Calculated properties

r2SCAN+rVV10 run on Bi8Te9 (R-3m) finished: shear modulus = 19.0 GPa, Young's modulus = 47.5 GPa, Poisson ratio = 0.25, density = 7.88 g/cm³, hydrostatic bulk modulus = 29.6 GPa, universal anisotropy index = 2.0